DFT results

| Compound | Space group | Theory | Remark | Result |
|---|---|---|---|---|
| Be8Sc3P8 | P-3m1 | r²SCAN | - | ρ(300 K) 33.3 micro-ohm cm |
| SnGaAu | P213 | r2SCAN+rVV10 | - | volume per atom 22.3 A^3/atom |
| SrUO4 (strontium monouranate) | Pbcm | r²SCAN | - | calculated minimum direct band gap 2.34 eV |
| ZnRuLu2 | P4/mmm | r²SCAN | - | E_form -0.47 eV/atom |
| AuRbCl3 | C2/m | HSE | - | calculated minimum direct band gap 0.96 eV |
| Li3BiBr3Cl3 | P31m | HSE | - | calculated energy gap 4.54 eV |
| GeTe3I2 | P-3m1 | HSE | - | calculated energy gap 1.12 eV |
| MgLi2H4 | I4/mmm | r2SCAN+rVV10 | - | volume per atom 10.3 A^3/atom |
| CaSrS4 | I422 | a calculation of effective masses (r2SCAN on HSE06+D3's structure, without spin-orbit coupling) | - | average hole effective mass (r2SCAN) 0.49 mₑ; electron DOS mass 2.37 mₑ; minimum directional electron effective mass 0.46 mₑ; largest principal value of the conduction-band effective mass tensor 2.06 mₑ; energy separation to the next conduction band at the CBM 0.61 eV; hole density-of-states effective mass 0.61 mₑ |
| KNa2I3O9 | P3c1 | r²SCAN | - | high-frequency dielectric constant ε∞ (r2SCAN) 3.24 |
| TiThBr8 | I-4 | HSE | - | calculated energy gap 2.56 eV |
| ZrO(OH)2·6H2O | P2/m | r²SCAN | - | high-frequency dielectric constant ε∞ 2.49 |
| HfK2S2F2 | C2/c | HSE | - | calculated minimum direct band gap 3.83 eV |
| NaTbMo2O8 | I-4 | r²SCAN | - | G-modulus 40.6 GPa; Young's modulus (Y) 105 GPa |
| NiCoO2 | R-3m | r2SCAN+U | - | largest local moment 2.59 Bohr magnetons; spontaneous magnetization 0.31 T; ferromagnetic stabilization energy relative to the lowest competing magnetic order -86 meV per magnetic atom |
| GePSeS2 | P21/c | r2SCAN+D4 | without LO-TO splitting | highest Γ-point phonon frequency 582 cm⁻¹ |